Simulation summary

a-In-Zn-O (cation ratio In:Zn = 1:3), O atom (bonded to 3 Zn at 1.90 to 1.96 Å), pristine structure from quench run 6 / HSE06 on r2SCAN geometries (remark: such values missed their lab check; a learned potential made the glass) / ¹⁷O quadrupolar coupling constant C_Q: -1.96 MHz
4H-SiC (No. 186), Mg_Si-Mg_Si pair, 4H, charge state +1, S = 5/2, hexagonal and quasi-cubic Si sites, approximately Cs symmetry / HSE06 hybrid DFT / combined contribution of all carbon atoms to the net spin magnetisation: 4.59 electrons / combined contribution of all magnesium atoms to the net spin magnetisation: 0.27 electrons / combined contribution of all silicon atoms to the net spin magnetisation: 0.14 electrons
Al(C2H5)2Cl on the (101) face of Al/Cu-terminated θ-CuAl2 / optB88-vdW//rev-vdW-DF2 (remark: the same calculation in rev-vdW-DF2 missed its lab check on binding energies) / harmonic-oscillator adsorption free energy at 10 Pa, 200 °C: -0.22 eV / harmonic-oscillator adsorption free energy at 10 Pa, 300 °C: 0.05 eV / harmonic-oscillator adsorption free energy at 10 Pa, 400 °C: 0.31 eV
anatase TiO2 (No. 141), Y_Ti-Y_Ti pair, charge -1, spin 1/2, about C1 symmetry, nucleus: O with 2 Ti at 2.05 to 2.25 Å and 1 Y at 2.37 Å, with the most spin / DD-PBE0 on HSE06 geometries / ¹⁷O A_iso: -40.6 MHz / A_dip(¹⁷O) (A∥ = A_iso + 2A_dip): -128 MHz / eQV_zz/h at the ¹⁷O nucleus: -14.4 MHz / site spin magnetisation (Voronoi-cell integration): 0.874 electrons
O-vacancy defect near the interface of an amorphous Y2O3 film on amorphous SiO2, at a depth of 4.3 Å in amorphous Y2O3 from interface 1, 3-fold coordinated by Y / HISS (remark: one site in one model; the glass itself may hold the carrier; the same calculation in HSE06 missed its lab check) / thermodynamic transition level ε(+1/0) relative to the valence band maximum of amorphous Y2O3: 4.90 eV
90° head-to-tail DW on (011) in o-Hf0.5Zr0.5O2 (Pca2_1), a twin that exchanges b and c, by the operation (a,c,b), cations ordered in planes that alternate along a / HSE06 on r2SCAN+rVV10 geometries (remark: not checked against measurements) / computed energy band gap (of a single domain, on the supercell's k-mesh): 5.72 eV / computed energy band gap (with the walls, on the supercell's k-mesh): 5.66 eV / ΔEv (relative to single domain): 0.06 eV / ΔEc relative to a single domain: -0.01 eV / size of the potential step across the wall: 0.21 eV
α-cristobalite SiO2(101) with 4.9 Q³ silanols/nm², surface O atom (bonded to Si, and to Co of the adsorbate; 0.3 Å below the adsorbate-free surface's top heavy atom) beside the adsorbed product of the step O-Co(C5H5)* + H2S → O-Co(SH)* + CpH (earlier: CoCp2 binds at O-H and loses Cp as CpH), adsorption density 0.61 nm⁻² / r2SCAN ΔSCF on r2SCAN+rVV10 geometries (remark: its lab check passed, but had no case like this; the product may have lower forms) / O 1s BE (vs. E_vac of the adsorbate-free surface, one-point calibration to experiment): 536.09 eV / O 1s binding energy shift relative to the substrate peak: -1.88 eV / O 1s CLS in the initial-state approximation, relative to the substrate peak: -1.21 eV / O 1s core-level shift from the substrate line (final-state part only): -0.67 eV
Mg cluster with 4 atoms on Rh(111), lowest-energy structure found, unreacted with the surface / r2SCAN+rVV10 (remark: this method missed its lab check; the slab's magnetism may be an artefact) / cluster binding energy per atom vs. separated adatoms on the surface (positive = bound): -0.05 eV / detachment energy of one atom to an isolated adatom: -0.14 eV / ΔE per atom relative to bulk metal: -0.96 eV / Eb/n relative to isolated gas-phase atoms (positive = bound): 2.78 eV / energy required to break up into separate 2- and 2-atom clusters on the surface: -0.08 eV
SiHF2 adsorbed on Si-terminated ZrSi2(021) (axes c < a < b) / r2SCAN+rVV10//rev-vdW-DF2 (remark: the same calculation in rev-vdW-DF2 missed its lab check) / energy of formation from HF(g), SiH4(g) and H2(g): -3.61 eV
Ti2AlC (No. 194), He at a vacancy trap on the C sublattice, nearest neighbors of He: 3 Ti / RPBE on rescaled r2SCAN geometries (remark: not checked against measurements) / interstitial He–vacancy binding energy without zero-point correction (positive = attractive): 0.11 eV / zero-point-corrected vacancy binding energy E_bind of interstitial He (ZPE from r2SCAN, positive when binding is favorable): 0.10 eV
BAs (No. 216), Fe_B at the B core of the 30° Shockley partial dislocation, Burgers vector 1/6⟨112⟩, line along ⟨110⟩, glide plane (111), core structure: glide set, with its core atoms paired along the line, one defect per 13.5 Å of line / r2SCAN meta-GGA (remark: this method missed its lab check in Si; an electronic state is unsure) / dislocation binding energy for a Fermi level 0.11 eV above the valence band maximum, positive if attractive: 1.17 eV / dislocation binding energy for a Fermi level 0.7 eV above the valence band maximum, positive if attractive: 1.12 eV
monoclinic ZrO2, Ge_Zr-Ti_Zr pair, charge +1, spin 1/2, about C1 symmetry, nucleus: O with 3 Zr at 2.06 to 2.16 Å, 2.78 Å from the atom with the most spin / PBEsol on HSE06 geometries (remark: a lower, rearranged state exists) / ¹⁷O A_iso: -3.45 MHz / A_dip(¹⁷O) (A∥ = A_iso + 2A_dip): -6.48 MHz / eQV_zz/h at the ¹⁷O nucleus: -0.56 MHz / site spin magnetisation (Voronoi-cell integration): 0.041 electrons
NH2NH* → NH2N* + H* on Ir(100) / rev-vdW-DF2 (remark: not checked against measurements) / reaction energy relative to isolated adsorbed species, without coadsorbate interactions: -0.11 eV
substrate-free GeO2 film (tetragonal rutile, P42/mnm) with (110) orientation and 4 layers of cations, cell: 2×1, cell area: 36 Å², HF uptake: 2 per face per cell / PBEsol on r2SCAN+rVV10 geometries (remark: not checked against measurements; sensitive to the arrangement of H) / absolute value of the vacuum-level discontinuity across the film: 0.00 eV
hydroxylated α-Al2O3(0001) (15.3 bridging OH/nm²), C atom (in C4H10AlO3; bonded to 2 H, C and Al; one of 2 alike) of the adsorbed product of the step O-AlEt2* + O3 → O-AlEt(CH2CH2-OOOH)* (earlier: AlEt3 monomer binds at O-H and loses Et as C2H6), adsorption density 0.73 nm⁻² / r2SCAN ΔSCF on r2SCAN+rVV10 geometries (remark: its lab check passed, but had no case like this; the product may have lower forms) / C 1s BE (vs. E_vac of the adsorbate-free surface, one-point calibration to experiment): 287.33 eV
monoclinic HfO2 (P21/c), Lu on Hf's site next to Ti on Hf's site, charge +2, spin 3/2, about C1 symmetry, nucleus: Lu with 7 O at 2.14 to 2.29 Å, part of the defect, 3.89 Å from the atom with the most spin / PBEsol on HSE06 geometries / site spin magnetisation (Voronoi-cell integration): 0.017 electrons
β-Si3N4(0001) with 6.0 NH2 and 6.0 NH per nm², reaction Al-N-H* + TiCl4 → Al-N-TiCl3* + HCl (next cycle's ligand exchange; following N-H* + AlMe3 → N-AlMe2* + CH4 and then N-AlMe2* + NH3 → N-AlMe(NH2)* + CH4 and then N-AlMe(NH2)* + NH3 → N-Al(NH2)2* + CH4; the grafted Al is bonded to one N and two NH2 of the surface), 1.50 nm² cell / r2SCAN+rVV10 (remark: not checked against measurements) / E_ads before reaction (negative = bound): -2.13 eV / overall reaction energy ΔE (isolated reactants → isolated products): -0.86 eV / reaction energy ΔE from non-interacting reactants to adsorbed products, desorption not included: -1.22 eV / E_des of the gas-phase product: 0.36 eV
extra Ag atom in OSG (SiCOH) with a CH3:Si ratio of 1:3, charge 0 e, most stable site in each amorphous cell, cell-averaged / r2SCAN meta-GGA (remark: this method missed its lab check; the glass is a bond-switching model) / NN distance around Ag: 2.88 Å
AlCl3 adsorbed on Al-terminated γ-TiAl(110) precovered with 8.8 CH3 per nm², 1.37 nm² of surface per periodic cell / rev-vdW-DF2 (remark: the surface itself rearranges; the layer rearranges into a lower form than its reference; the layer has a lower arrangement that the search missed; the search may have missed a lower arrangement of the layer; may include a further rebuilding of the surface; the layer is metastable) / shortest Al-Al bond length at the adsorbate/surface interface: 2.75 Å / minimum adsorbate–surface Al–Ti distance: 2.77 Å / minimum adsorbate–surface Cl–Al distance: 2.32 Å / longest intra-adsorbate Al-Cl bond length: 2.40 Å
amorphous In-Zn oxide (In:Zn = 2:1), O atom (bonded to 2 In and 2 Zn; 3.15 Å from the defect) at an O vacancy holding one H (charge -1; as H on metal; the missing O was bonded to 4 In; nearest metals In at 1.7 Å, In at 2.4 Å, In at 2.5 Å, In at 2.5 Å and Zn at 2.8 Å) / LAK on r2SCAN geometries (remark: such values missed their lab check; a learned potential made the glass; it may ionize in a larger cell; metals trap two of the electrons, and in HSE06 such forms are almost never as stable as charge +1; includes a lasting rearrangement of the glass) / ¹⁷O quadrupolar coupling constant C_Q: 1.11 MHz
Re at the Cu(111)/TaN(0001) coincidence interface with N-terminated WC-type TaN, area per solute 0.66 nm², supercell with 4:3 surface cells, rotation angle 30°, in-plane strains in TaN of -0.6% and -0.6% / DFT (PBEsol) (remark: not checked against measurements; an idealized interface, with no sites tried inside the TaN) / E_seg at the most favorable segregation site, relative to a substitutional site in bulk Cu (negative if bound): -1.01 eV
hexagonal La2O3 (P-3m1), Hf on La's site next to Sr on La's site, charge +1, spin 1/2, about C1 symmetry, nucleus: O with 1 O at 2.42 Å and 5 La at 2.66 to 2.81 Å, with the most spin / r2SCAN on HSE06 geometries (remark: a lower, rearranged state exists; in a test radical the isotropic part was over 25% off the all-electron value) / ¹⁷O A_iso: -96.0 MHz / A_dip(¹⁷O) (A∥ = A_iso + 2A_dip): -103 MHz
Sn (I41/amd), white-tin-type structure, in tension along [001], other stresses relaxed / r2SCAN meta-GGA (remark: not checked against measurements; approximate; only a few wavevectors were tested) / σ_true at first loss of stability (elastic instability): 2.22 GPa / engineering strain at which the crystal first becomes unstable in tension: 4.0 %
bare TiN(111), ending in Ti, recoil ejection of Ti from the surface, topmost Ti, bonded to 3 N atoms of the slab, initial velocity along the outward normal, 0.93 nm² supercell, T = 0 K / PBEsol on r2SCAN geometries (remark: not checked against measurements; the free atom's calculated spin isn't the real one's) / single-point removal energy of neutral Ti with no geometry optimization: 8.07 eV